Simulation summary

GeSSe (Pmm2), freestanding sheet, 2-layer stack; DFT (LDA) (remark: doubtful: the smearing may have much effect on the result); ionization potential 4.46 eV
AlPS4 (C2/m), freestanding sheet, 1-layer-thick film; r2SCAN+D4; ionization potential 6.47 eV
MgHg2Te3 (Cmc21), (100) facet, 13.7 Å thick; DFT (LDA); ionization potential 5.49 eV
PtOF2 (Pca21), freestanding sheet, 2-layer stack; DFT (r2SCAN); ionization potential 9.23 eV
RhBr3, S substituting for Br in a sheet, substitution level 1/24; r2SCAN+D3(BJ)-ATM; ionization potential 6.39 eV
RbGaPH (P3m1), (11-20) surface, 5.9 Å film; DFT (LDA); ionization potential 3.32 eV
Pb3Zn2S5 (C2/m), (010) surface, 8.2 Å film; HSEsol+SOC; ionization potential 5.51 eV
Ba2CaWO6 (C2/m), (010) facet, 5.9 Å thick; WC; ionization potential 4.58 eV
MgTeMoO6 (P21212), sheet, 1 layer; r2SCAN+rVV10; ionization potential 8.20 eV
Ba2AgSbO6 (I4/m), (100) facet, 8.4 Å thick; DFT (r2SCAN); ionization potential 5.78 eV
WSSe (Pm), freestanding sheet, 2-layer stack; DFT (LDA) (remark: doubtful); ionization potential 5.49 eV
Pb3CdS2Se2 (R-3m), (11-20) facet, 8.3 Å thick; DFT-PBEsol; ionization potential 4.87 eV